Calculated properties

Q: What does r2SCAN+rVV10 give for SnGeSi₂H₂ (space group P3m1, #156)?
A: The calculated band gap is 0.65 eV.

Task: estimate the r2SCAN meta-GGA result for L12 Cu3Al (space group Pm-3m).
Answer: calculated band gap 0.00 eV

Q: What does HSE06 hybrid DFT give for anti-Ruddlesden–Popper Ba₄As₂O (space group I4/mmm, #139)?
A: The calculated band gap is 1.25 eV.

Q: What does HSE06 hybrid DFT give for BaAlSiH (space group P3m1, #156)?
A: The calculated band gap is 1.20 eV.

Task: estimate the r2SCAN meta-GGA result for K₅As₄ (space group C2/m, #12).
Answer: calculated band gap 0.00 eV

Q: What does r2SCAN+rVV10 give for KCo2P2 (space group I4/mmm)?
A: The calculated band gap is 0.00 eV.

Q: What does HSE06 hybrid DFT give for ordered Cs₀.₅Rb₀.₅N₃ (space group P4/nbm, #125)?
A: The calculated band gap is 5.33 eV.

Task: estimate the r2SCAN+D4 result for ZnWO₂Cl₄ (space group Cm, #8).
Answer: calculated band gap 2.08 eV